DFT results

[transition-state theory on optB88-vdW//r2SCAN+rVV10] clean (110) surface of tungsten, reaction TaCl5 → TaCl4* + Cl* at a full inhibitor layer of aniline (bound by aniline → C6H6N* + ½ H2; 2.0 per nm²), supercell area 1.48 nm², p_gas = 10 Pa (remark: not checked against measurements; the inhibitors move aside, over an unknown barrier; with estimated vibrations): log10(net TOF / s⁻¹) at 250 °C, without competing reactions = 4.1, log10(net TOF / s⁻¹) at 400 °C, without competing reactions = 4.0, log10(net TOF / s⁻¹) at 550 °C, without competing reactions = 4.0
[transition-state theory on optB88-vdW//r2SCAN+rVV10] amorphous HfO2 surface bearing 6.7 OH groups per nm², reaction O-H* + Hf(MeCp)2Me(OMe) → O-Hf(MeCp)2(OMe)* + CH4 (Hf(MeCp)2Me(OMe) = methoxo(methyl)bis(methylcyclopentadienyl)hafnium), supercell area 1.19 nm², p_gas = 10 Pa (remark: r2SCAN+rVV10 missed its lab check on sticking probabilities; a lower path may exist; one patch of a glass that a learned potential made; with estimated vibrations): log10(net TOF / s⁻¹) at 150 °C, without competing reactions = -0.9, log10(net TOF / s⁻¹) at 250 °C, without competing reactions = 1.1, log10(net TOF / s⁻¹) at 350 °C, without competing reactions = 0.6, log10(net TOF / s⁻¹) at 450 °C, without competing reactions = -0.2
[transition-state theory on r2SCAN+rVV10] amorphous SiO2 surface bearing 4.1 OH groups per nm², reaction [C2H3O2]* + Mo(cht)(CO)3 → [C2H3O2]Mo(cht)(CO)2* + CO (Mo(cht)(CO)3 = tricarbonyl(cycloheptatriene)molybdenum) at a full inhibitor layer of acetic acid (bound by AcOH + OH* → C2H3O2* + H2O; 3.4 per nm²), supercell area 1.45 nm², p_gas = 10 Pa (remark: not checked against measurements; an unconfirmed saddle; one patch of a glass that a learned potential made; the slab has a lower form; with estimated vibrations): log10(net TOF / s⁻¹) at 150 °C, without competing reactions = -11.1, log10(net TOF / s⁻¹) at 250 °C, without competing reactions = -9.2, log10(net TOF / s⁻¹) at 350 °C, without competing reactions = -7.8
[transition-state theory on ωB97M-V//r2SCAN+rVV10] germanium (100) surface, 2×1 dimer reconstruction, with one hydrogen atom on each dimer atom, reaction Ge-H* + SiH3Cl → Ge-SiH2Cl* + H2, supercell area 1.28 nm², p_gas = 10 Pa (remark: r2SCAN+rVV10 missed its lab check on sticking probabilities; with estimated vibrations): log10(net TOF / s⁻¹) at 150 °C, without competing reactions = -22.4, log10(net TOF / s⁻¹) at 250 °C, without competing reactions = -17.9, log10(net TOF / s⁻¹) at 350 °C, without competing reactions = -14.9, log10(net TOF / s⁻¹) at 450 °C, without competing reactions = -12.6
[transition-state theory on optB88-vdW//r2SCAN+rVV10] (110) face of molybdenum with a half monolayer of atomic oxygen adsorbed in threefold hollow positions (2×1 periodicity), reaction Ru(dmbd)(CO)3 → Ru(dmbd)(CO)2* + CO* (Ru(dmbd)(CO)3 = tricarbonyl(2,3-dimethylbutadiene)ruthenium), supercell area 1.12 nm², p_gas = 10 Pa (remark: r2SCAN+rVV10 missed its lab check on sticking probabilities; includes a rearrangement of the surface; the product can fall back, so it assumes a further step that takes 1 s; the product is barely a minimum): log10(net TOF / s⁻¹) at 150 °C, without competing reactions = -2.1, log10(net TOF / s⁻¹) at 250 °C, without competing reactions = -1.5, log10(net TOF / s⁻¹) at 350 °C, without competing reactions = -2.7, log10(net TOF / s⁻¹) at 450 °C, without competing reactions = -4.6
[transition-state theory on optB88-vdW//r2SCAN+rVV10] amorphous Al2O3 with 7.2 OH per nm², reaction O-H* + Ru(tmm)(CO)3 → O-Ru(CO)3(tmm·H)* (Ru(tmm)(CO)3 = tricarbonyl(trimethylenemethane)ruthenium) at a full inhibitor layer of ethanol (bound by EtOH + OH* → C2H5O* + H2O; 5.4 per nm²), less one molecule per cell,, 1.11 nm² cell, gas at 10 Pa (remark: not checked against measurements; one patch of a glass that a learned potential made; the product can fall back, so it assumes a further step that takes 1 s; the slab has a lower form; with estimated vibrations): log10(net TOF / s⁻¹) at 150 °C, without competing reactions = -29.9, log10(net TOF / s⁻¹) at 250 °C, without competing reactions = -26.9, log10(net TOF / s⁻¹) at 350 °C, without competing reactions = -24.9
[transition-state theory on r2SCAN+rVV10] clean (111) surface of copper, reaction [C8H17S]* + Ru(tmm)(CO)3 → [C8H17S]Ru(tmm)(CO)2* + CO (Ru(tmm)(CO)3 = tricarbonyl(trimethylenemethane)ruthenium) at a full inhibitor layer of 1-octanethiol (bound by OctSH → C8H17S* + ½ H2; 6.1 per nm²), less one molecule per cell,, supercell area 1.48 nm², p_gas = 10 Pa (remark: not checked against measurements; a structure isn't fully relaxed; from a constrained structure, not a true saddle; other bonds change too; the final products' energy is unknown; with estimated vibrations): log10(net TOF / s⁻¹) at 150 °C, without competing reactions = -32.2, log10(net TOF / s⁻¹) at 250 °C, without competing reactions = -26.2, log10(net TOF / s⁻¹) at 350 °C, without competing reactions = -22.1
[transition-state theory on rev-vdW-DF2//r2SCAN+rVV10] bare TiN(100), reaction Mo(MeCp)(CO)2(NO) → Mo(MeCp)(CO)2(NO)* (between the inhibitors; Mo(MeCp)(CO)2(NO) = dicarbonyl(methylcyclopentadienyl)(nitrosyl)molybdenum) at a full inhibitor layer of acetylacetone (enol) (bound by Hacac → C5H7O2* + ½ H2; 3.4 per nm²), less one molecule per cell,, 1.78 nm² cell, gas at 10 Pa (remark: not checked against measurements; from a constrained structure, not a true saddle; the top may be a constrained point on the way into the layer; with estimated vibrations): log10(net TOF / s⁻¹) at 150 °C, without competing reactions = -7.0, log10(net TOF / s⁻¹) at 250 °C, without competing reactions = -6.9, log10(net TOF / s⁻¹) at 350 °C, without competing reactions = -8.3